non-crystalline In–Ga–Zn oxide with [In]:[Ga]:[Zn] = 2:1:1, O atom (of a hydroxyl; neighbours Zn at 2.08 Å (which has 4 O), In at 2.17 Å (6 O), Zn at 2.21 Å (6 O); H at 0.972 Å; 0.97 Å from the defect) at interstitial H (charge +1; as a hydroxyl; nearest metals Zn at 2.5 Å, In at 2.6 Å, Zn at 2.7 Å, Ga at 2.9 Å and Zn at 2.9 Å), 1 eV broadening, energy scale calibrated to ZnO's measured peak by r2SCAN with a full core hole (remark: such values missed their lab check; a learned potential made the glass; includes a lasting rearrangement of the glass) -> leading-edge position of the O K-edge XAS at σ_abs = 0.25 Mb 533.64 eV, O K-edge XAS centroid (528–548 eV) 538.97 eV, O K-edge NEXAFS peak energy (sole peak) 536.3 eV